[ωB97M-V//PBE0-D3(BJ)] gas-phase reaction Ti(NMe2)3(NiPr2) → TiH(NMe2)3 + iPrN=CMe2 (remark: not checked against measurements): enthalpy of reaction at 298 K = 160.7 kJ mol⁻¹, free energy change ΔG for the reaction at 298 K, 1 bar = 100 kJ mol⁻¹, free energy change ΔG for the reaction at 500 K, 1 bar = 57 kJ mol⁻¹, free energy change ΔG for the reaction at 700 K, 1 bar = 15 kJ mol⁻¹
[ωB97M-V//ωB97X-D3(BJ)] gas-phase formation of MoO2(SiH3)F and SiH3F from MoO2F2 and Si2H6 by silylation (remark: not checked against measurements; a species has a lower, rearranged form): ΔH_rxn at 298 K = -20.7 kJ mol⁻¹, Gibbs free energy of reaction at 100 °C and 1 bar = -25.4 kJ mol⁻¹, Gibbs free energy of reaction at 200 °C and 1 bar = -26.3 kJ mol⁻¹, Gibbs free energy of reaction at 300 °C and 1 bar = -27.1 kJ mol⁻¹, Gibbs free energy of reaction at 400 °C and 1 bar = -27.8 kJ mol⁻¹
[r2SCAN-D4//ωB97X-D3(BJ)] gas-phase protolysis Si(CH3)3(N(CH3)2) + HCl → SiCl(CH3)2(N(CH3)2) + CH4: ΔH_rxn at 298 K = -126.2 kJ mol⁻¹
[CCSD(T)//PBE0-D3(BJ)] gas-phase reaction PH3 + NH3 → PH2(NH2) + H2 (remark: not checked against measurements): enthalpy of reaction at 298 K = 41.0 kJ mol⁻¹
[r2SCAN-D4//ωB97X-D3(BJ)] gas-phase abstraction Ir(EtCp)(chd) + OH → Ir(cyclo[C(CHCH3)CHCHCHCH])(chd) + H2O, chd: 1,3-cyclohexadiene (remark: the same calculation in ωB97M-V missed its lab check on transition metals' reaction enthalpies): ΔH_rxn at 298 K = -129.1 kJ mol⁻¹
[PBE0-D3(BJ)] gas-phase reaction Si(NMe2)3(NiPr2) → SiH(NMe2)3 + iPrN=CMe2 (remark: not checked against measurements): enthalpy of reaction at 298 K = 124.0 kJ mol⁻¹, reaction entropy change at 298 K, 1 bar = 226 J/(mol K)
[ωB97M-V//ωB97X-D3(BJ)] the gas-phase oxidative addition RhCp(CO) + CH4 → RhH(CH3)Cp(CO) (remark: this method missed its lab check on transition metals' reaction enthalpies): ΔH_rxn at 298 K = -67.0 kJ mol⁻¹, Gibbs free energy of reaction at 100 °C and 1 bar = -12.2 kJ mol⁻¹, Gibbs free energy of reaction at 200 °C and 1 bar = 2.5 kJ mol⁻¹, Gibbs free energy of reaction at 300 °C and 1 bar = 17.1 kJ mol⁻¹, Gibbs free energy of reaction at 400 °C and 1 bar = 31.3 kJ mol⁻¹
[PBE0-D3(BJ)//ωB97X-D3(BJ)] the gas-phase ligand exchange BCl3 + AlH(CH3)2 → BHCl2 + Al(CH3)2Cl (remark: not checked against measurements): ΔH_rxn at 298 K = -96.7 kJ mol⁻¹
[PBE0-D3(BJ)//ωB97X-D3(BJ)] gas-phase reaction Al(CH3CH(CH3)O)(CH3)2 + Si(OCH3)(OSiH3)3 → Al(OSi(OSiH3)3)(CH3CH(CH3)O)(CH3) + C2H6, second reactant: a molecular model of a methoxy group; surface modeled: silica (remark: not checked against measurements; the new group bends back onto the metal, which a surface may not allow): ΔH_rxn at 298 K = -219.7 kJ mol⁻¹
[ωB97M-V//ωB97X-D3(BJ)] gas-phase reaction HfCpCl3 + Si(OH)(NH2)3 → Hf(OSi(NH2)3)Cl3 + CpH, second reactant: a molecular model of a silanol on nitride; surface modeled: silicon nitride (remark: not checked against measurements; the new group bends back onto the metal, which a surface may not allow): ΔH_rxn at 298 K = -26.7 kJ mol⁻¹, Gibbs free energy of reaction at 100 °C and 1 bar = -19.8 kJ mol⁻¹, Gibbs free energy of reaction at 200 °C and 1 bar = -17.2 kJ mol⁻¹, Gibbs free energy of reaction at 300 °C and 1 bar = -14.4 kJ mol⁻¹, Gibbs free energy of reaction at 400 °C and 1 bar = -11.5 kJ mol⁻¹
[ωB97M-V//PBE0-D3(BJ)] the gas-phase reaction InMe3 + H2O → InMe2(OH) + CH4 (remark: not checked against measurements): enthalpy of reaction at 298 K = -68.8 kJ mol⁻¹, free energy change ΔG for the reaction at 298 K, 1 bar = -66 kJ mol⁻¹, free energy change ΔG for the reaction at 500 K, 1 bar = -65 kJ mol⁻¹, free energy change ΔG for the reaction at 700 K, 1 bar = -64 kJ mol⁻¹
[ωB97M(2)//PBE0-D3(BJ)] gas-phase reaction SiH2(NHtBu)2 + HF → SiHF(NHtBu)2 + H2: enthalpy of reaction at 298 K = -148.2 kJ mol⁻¹